{"formula": "ordered YIn0.2Al0.8", "sg": "P4/mmm", "xc": "HSE06", "DOS within ~0.4 eV of EF [states/eV per atom]": 0.343}